First-principles data

Compound & Space group & Case & observed & Functional & Calculated energy band gap [eV] \\
\hline
cubic Mg$_{4}$Se$_{3}$O & P-43m & cell parameters taken from Mg$_{4}$Te$_{3}$O & - & HSE & 1.6 \\
orthorhombic CuGe$_{2}$P$_{3}$ & Imm2 & - & CuGe2P3 (phase not stated): band gap 0.9 eV (298 K) & LAK & 0.2 \\
Pb5STe4 & R-3m & - & - & BEEF-vdW & 0.7 \\
rhombohedral Ca$_{4}$TeSe$_{3}$ & R-3m & cell parameters taken from Sr$_{4}$TeSe$_{3}$ & - & HSE & 2.7 \\
trigonal Rb$_{2}$CsAt$_{3}$ & P-3m1 & biaxially strained by +0.5% in the (0001) plane & - & DSH & 5.5 \\
wakefieldite (yttrium orthovanadate) & - & sheared by +4.5% between the [001] and [100] axes & unstrained YVO4 (I41/amd): optical gap 4.0 eV (absorption edge, approximate) & HSE & 4.6 \\
tetragonal Ga$_{2}$In$_{2}$Ba & I4/mmm & external pressure of 2 GPa & - & r2SCAN+SOC & 0.0 \\
monoclinic TlKRb$_{2}$Br$_{4}$ & P2/m & cell parameters taken from Rb$_{2}$KTlI$_{4}$ & - & r2SCAN+SOC & 3.8 \\